Simulation summary

Formula, Space group, System, Theory, Result
(110)-oriented Pd₇Zn₃ surface, "P4/mmm, #123", -, LDA, specific surface energy 1.89 J m-2
PbCuOSe, "I4/mmm, #139", -, r2SCAN, mean atomic volume 20.7 Å³ per atom
CrTaN2, P63/mmc, -, PBEsol, largest atom-resolved magnetic moment 1.73 Bohr magnetons; magnetization 0.00 T; spin polarization ratio at the Fermi energy (absolute value) 0.00 %; ferromagnetic stabilization energy relative to the lowest competing magnetic order -157 meV per magnetic atom
Hg2Ga4GeSiP8, P-42m, (103) surface, r2SCAN, specific surface energy 0.81 J m-2